Simulation summary

We ran r2SCAN on a Ga atom (bonded to 5 O; 2.67 Å from the defect) at interstitial H (charge -1; as H on metal; nearest metals In at 2.1 Å, In at 2.1 Å, Zn at 2.7 Å, Ga at 2.7 Å and In at 2.7 Å) in InGaZnO₄ in the amorphous phase (remark: not checked against measurements; a learned potential made the glass; usually not the lowest form at this charge; without the cell's charged background, about 0.2 eV higher per unit of positive charge; with the core hole its sign may differ) and found that its Ga 1s binding energy shift in the initial-state approximation, relative to the Ga mean in the pristine film is 0.08 eV and its initial-state Ga 1s core-level shift (CLS) from the same atom's binding energy in the pristine structure is -0.02 eV. We ran ωB97M-V//r²SCAN+rVV10 on the reaction O-H* + Ru(C6H6)(chd) → O-Ru(C6H6)(chd·H)* (Ru(C6H6)(chd) = (benzene)(1,3-cyclohexadiene)ruthenium) at a full inhibitor layer of acetic acid (bound by AcOH + OH* → C2H3O2* + H2O; 0.7 per nm²) on methyl-terminated amorphous SiO₂ with residual OH (2.8 Si-CH₃ and 1.4 OH per nm²), a model of SiOCH (in-plane cell area 1.45 nm²) (remark: not checked against measurements; one patch of a glass that a learned potential made; the slab may have a lower form) and found that its E(adsorbed products) − E(separated reactants) is 0.60 eV.